Computed values

Q: What does PBEsol ΔSCF on r2SCAN+rVV10 geometries give for a surface Ni atom (bonded to 4 Si, and to Cl of the adsorbate; 0.2 Å above the adsorbate-free surface's top heavy atom) beside reacted SiMe2Cl2 (split into C2H6ClSi (on Ni and Si) and Cl (on Si)) on bare NiSi(010), in the setting Pnma, whose b is the shortest axis (coverage 0.89 per nm²) (remark: its lab check passed, but had no case like this; the thin slab distorts; the surface is metastable, as it has a lower form; its calibration, in a metal, may not carry over; other products may be lower)?
A: The core-level Ni 2p3/2 binding energy (from the Fermi level, calibrated to one measured line) is 852.79 eV.

Q: What does r2SCAN ΔSCF on r2SCAN+rVV10 geometries give for a surface Ni atom (bonded to 6 Al and 4 Ni, and to C of the adsorbate; 0.1 Å below the adsorbate-free surface's top heavy atom) beside intact adsorbed HCOOH on pristine NiAl (110) facet (areal coverage of 1.08 per square nanometer) (remark: its lab check passed, but had no case like this)?
A: The core-level Ni 2p3/2 binding energy (from the Fermi level, calibrated to one measured line) is 853.12 eV, the core-level Ni 2p3/2 binding-energy shift (relative to the substrate's own line) is 0.25 eV, the initial-state part of the Ni 2p3/2 shift (relative to the substrate's own line) is 0.30 eV and the final-state (screening) part of the Ni 2p3/2 shift (relative to the substrate's own line) is -0.05 eV.